Computed values

Within PBEsol on HSE06 geometries, a Si vacancy (charge -3; spin moment 1 μB; 3.9 Å into the 4H-SiC from the interface at the C face (000-1) of 4H-SiC; nearest its centre are C at 2.0 Å, C at 2.1 Å and C at 2.1 Å) in a stack of SiO2 on 4H-SiC(0001) and (000-1) (model 4) (remark: atoms' shifts narrowly missed their lab check; one small model of the interface) is found to have a change in initial-state C 1s binding energy caused by the defect at one atom 2.0 Å from its centre of -2.37 eV, an initial-state C 1s core-level shift (CLS) in binding energy due to the defect for a single atom at 2.1 Å from its centre (3rd highest in value of 3 inequivalent sites there) of -2.56 eV, an initial-state C 1s core-electron binding energy shift (ΔCEBE) induced by the defect on one atom lying 2.1 Å from its centre, the 2nd of 3 classes at that radius from highest to lowest value of -2.50 eV, an initial-state C 1s core-electron binding energy shift (ΔCEBE) induced by the defect on one atom lying 2.1 Å from its centre, the highest in value of 3 classes at that radius of -1.42 eV, a defect-induced Si 2p core-level binding energy shift (initial-state approximation, mean of 5 atoms at 3.0 Å from the defect centre, lower-valued of 2 groups there) of -1.46 eV and a defect-induced chemical shift of the silicon 2p binding energy (initial state, one atom, higher-valued of 2 environments at 3.0 Å from the defect centre) of -1.41 eV.